First-principles data

Calculations on the V_Si–Sc_Si complex in 4H-silicon carbide (P6₃mc, #186) (kk configuration on Si sites, total magnetic moment 2 μ_B for q = -1 and 3 μ_B for q = -2, metastable configuration for q = -2) with HSE06 (remark: the same atoms are lower as another defect; the spin is unsure; the pair isn't bound at some charges) yield a transition level above valence band (-1/-2) of 2.04 eV and a transition level below conduction band (-1/-2) of 1.10 eV.